Simulation summary

(110)-stacked superlattice of perovskite-structured BaTiO3 and BaSnO3, 3 and 1 cation planes in turn, stress-free, space group Pmm2, pseudocubic axes a ≤ b by PBEsol on r2SCAN+rVV10 geometries (remark: not checked against measurements) => mean Born effective charge of Sn along a 5.28 e, mean Born effective charge of Sn along b 5.28 e, mean Born effective charge of Sn along c 4.52 e, mean Born effective charge of O along a -2.98 e, mean Born effective charge of O along b -2.98 e, mean Born effective charge of O along c -2.67 e